Calculated properties

r²SCAN run on baddeleyite (ZrO₂), S incorporated on the O sublattice (S_O), 4e site, 3 Zr + 1 O neighbors, mean distance 2.21 Å finished: Bader charge of the S atom in charge state +4 = 0.94 e
r2SCAN+rVV10 run on bare diamond(001) (2×1) surface, neutral S atom on C's site, surface cell area 1.01 nm² (remark: a carrier lies partly on the slab's underside; its electronic state is in doubt; the reference's carrier lies at the surface, so it depends on that one's depth) finished: Bader charge of the S atom (in the third atomic layer (between the dimer rows)) = 0.46 e, Bader charge of the S atom (in the third atomic layer (under a dimer row)) = 0.55 e, Bader charge of the S atom (in the fourth atomic layer (between the dimer rows)) = 0.42 e, Bader charge of the S atom (in the fourth atomic layer (under a dimer row)) = 0.50 e, Bader atomic charge of S in layer 6 = 0.51 e, Bader charge of the S atom (in the ninth atomic layer) = 0.53 e